Simulation summary

Compound & System & Method & Remark & Isotropic ¹³C hyperfine coupling constant [MHz] & ¹³C anisotropic hyperfine parameter b (A∥ = a + 2b) [MHz] \\
\hline
4H-carborundum & C_i-B_C, 4H polytype, charge 0, spin 1/2, on the quasi-cubic site of C, about Cs symmetry, nucleus: C with 4 Si at 1.84 to 1.91 Å, 2.62 Å from the atom with the most spin, mean of 2 alike & r²SCAN on HSE06 geometries & this charge is never the stable one; in a test radical the isotropic part was over 25% off the all-electron value & 22.0 & 2.93 \\
cubic diamond (carbon) & C_i-C_i, charge -1, spin 1/2, about C1 symmetry, nucleus: C with 3 C at 1.28 to 1.41 Å, part of the defect, 2.36 Å from the atom with the most spin & r²SCAN on HSE06 geometries & in a test radical the isotropic part was over 25% off the all-electron value & 2.08 & 0.71 \\